We ran r2SCAN on the (100) surface of Au3Ag2In [Pmmn] (7.2 Å film) (remark: doubtful) and found that its D(E) averaged from about 0.2 eV below to about 0.2 eV above EF is 0.287 states/eV per atom.
When orthorhombic Ta2SnSe4 [Imm2] is calculated with r²SCAN+SOC, the calculated energy band gap is 0.00 eV.
When cubic MgZrIrAl [F-43m] is calculated with r2SCAN, the cell volume per atom is 16.5 Å3/atom.
We ran r2SCAN on MgCrP2O7 [C2] and found that its maximum spin magnetic moment on a single atom is 3.382 μ_B.
We ran BEEF-vdW on a (001)-oriented orthorhombic Pd4Au3 surface [Immm] (thickness t = 9.9 Å) (remark: doubtful: it includes the strain energy of another functional's geometry) and found that its surface energy γ is 1.41 J/m^2.
When a neutral native Sc interstitial in orthorhombic LaScC [Pmmn] (36-site supercell) is calculated with HSEsol, the D(E) averaged from about 0.4 eV below to about 0.4 eV above EF is 0.564 states/eV per atom.
When a (111)-oriented cubic Rb2MnI6 surface [Fm-3m] (thickness t = 12.8 Å) is calculated with PBEsol, the maximum spin magnetic moment on a single atom is 3.187 μ_B.
When a Si-for-Rh substitution in L12 VRh3 (on 1 of 24 sublattice sites) is calculated with HSE06, the D(E) averaged from about 0.4 eV below to about 0.4 eV above EF is 0.425 states/eV per atom.